First-principles data

r2SCAN gives HfO6Sn4 [P-421c, #114] a calculated energy gap of 2.7 eV. HSE06 gives F6HfMg [R-3, #148] a calculated energy gap of 9.9 eV.